| Compound | Space group | Functional | Result |
|---|---|---|---|
| Ti6CuSb2 | P-62m | r2SCAN | density of states at the Fermi level with spin-orbit coupling 0.75 per eV per atom |
| WMo | P4/nmm | r2SCAN | density of states at the Fermi level with spin-orbit coupling 0.45 per eV per atom |
| As12 La1 Os4 | No. 204 | r2SCAN | density of states at the Fermi level with spin-orbit coupling 0.53 per eV per atom |
| Ca2IrPdN | P4/mmm | r2SCAN | density of states at the Fermi level with spin-orbit coupling 0.33 per eV per atom |
| Ag3 Au4 Pt1 | No. 71 | r2SCAN | density of states at the Fermi level with spin-orbit coupling 0.28 per eV per atom |
| Ir1 Ni2 Pt2 Rh2 | No. 12 | r2SCAN | density of states at the Fermi level with spin-orbit coupling 1.17 per eV per atom; SOC-corrected cohesive energy 5.20 eV/atom |
| Pt1 Rh2 Ru1 | No. 123 | r2SCAN | density of states at the Fermi level with spin-orbit coupling 0.97 per eV per atom; SOC-corrected cohesive energy 5.48 eV/atom |
| CoPtCuGa | F-43m | r2SCAN | density of states at the Fermi level with spin-orbit coupling 0.33 per eV per atom |
| MgHf2Mn | P4/mmm | r2SCAN | density of states at the Fermi level with spin-orbit coupling 0.82 per eV per atom; SOC-corrected cohesive energy 4.18 eV/atom |
| P1 Sn5 Te4 | No. 44 | r²SCAN+rVV10 | density of states at the Fermi level with spin-orbit coupling 0.37 per eV per atom |
| Yb3TlN | Pm-3m | r2SCAN | density of states at the Fermi level with spin-orbit coupling 3.85 per eV per atom |
| Ba1 Ca3 Ir1 | No. 221 | r2SCAN | density of states at the Fermi level with spin-orbit coupling 0.49 per eV per atom |